Computed values

DD-PBE0 on HSE06 geometries gives an oxygen divacancy (Va(O)–Va(O)) in α-quartz germanium oxide (No. 152) (defect charge -1, electron spin 1/2, point symmetry ~C2) a total germanium spin population of 0.68 electrons and a total oxygen spin population of 0.32 electrons.
r²SCAN on HSE06 geometries predicts that Ge on N's site in β-Si3N4 (P63/m) (charge +2, spin 1/2, on the N site with 3 Si at a mean 1.73 Å, about C1 symmetry) (remark: this charge is never the stable one) has a total germanium spin population of 0.32 electrons, a total nitrogen spin population of 0.46 electrons and a total silicon spin population of 0.23 electrons.